Simulation summary

With hybrid DFT (HSE06), we obtain for MgCd₂Zn₃S₆ (P3m1) (P3m1 configuration, 7% heteroatomic pairs) an energy difference ΔE with respect to the P3m1 arrangement having 14% dissimilar-atom pairs of -0.626 meV per atom.